Calculated properties

DD-PBE0 on HSE06 geometries run on corundum (Al2O3), pair made of Zn on the Al site and an interstitial H atom, charge -1, spin 1/2, about C3 symmetry, nucleus: Al with 6 O at 1.86 to 1.98 Å, 2.79 Å from the atom with the most spin, mean of 6 alike (remark: this charge is never the stable one; the isotropic part lacks core polarization) finished: isotropic ²⁷Al hyperfine coupling a = -3.06 MHz, axial ²⁷Al hyperfine coupling b (A∥ = a + 2b) = 0.65 MHz
DD-PBE0 on HSE06 geometries run on AlN (aluminum nitride), pair made of Hf on the Al site and a vacancy on the N sublattice, charge +1, spin 1/2, about Cs symmetry, nucleus: Al with 4 N at 1.87 to 1.90 Å, 3.28 Å from the atom with the most spin, mean of 2 alike (remark: the isotropic part lacks core polarization) finished: isotropic ²⁷Al hyperfine coupling a = 10.6 MHz, axial ²⁷Al hyperfine coupling b (A∥ = a + 2b) = 0.90 MHz
PBEsol on HSE06 geometries run on zircon-type ZrSiO4, pair made of Al on the Si site and a vacancy on the O sublattice, charge 0, spin 1/2, about Cs symmetry, nucleus: Al with 3 O at 1.71 to 1.72 Å, part of the defect and with the most spin (remark: the isotropic part lacks core polarization) finished: isotropic ²⁷Al hyperfine coupling a = 285 MHz, axial ²⁷Al hyperfine coupling b (A∥ = a + 2b) = 23.7 MHz